{"compound": "stibivanite (VSb2O5)", "space_group": "C2/c", "method": "DFT-r2SCAN", "highest magnetic moment on any atom [Bohr magnetons]": 0.67, "magnetisation μ_0M [T]": 0.00, "ferromagnetic stabilization energy relative to the lowest competing magnetic order [meV per magnetic atom]": -6}
{"compound": "Li2EuGeS4", "space_group": "I-42m", "method": "DFT-r2SCAN", "highest magnetic moment on any atom [Bohr magnetons]": 6.87, "magnetisation μ_0M [T]": 0.00, "ferromagnetic stabilization energy relative to the lowest competing magnetic order [meV per magnetic atom]": 0.0}
{"compound": "manganese ruthenium germanide (Mn2RuGe)", "space_group": "P4/mmm", "method": "DFT-r2SCAN", "highest magnetic moment on any atom [Bohr magnetons]": 3.59, "magnetisation μ_0M [T]": 0.00, "magnitude of the spin polarisation of the Fermi-level density of states [%]": 0.0, "ferromagnetic stabilization energy relative to the lowest competing magnetic order [meV per magnetic atom]": -92.9}
{"compound": "Cr5ReB3", "space_group": "Ima2", "method": "DFT-r2SCAN", "highest magnetic moment on any atom [Bohr magnetons]": 0.70, "magnetisation μ_0M [T]": 0.03, "magnitude of the spin polarisation of the Fermi-level density of states [%]": 3}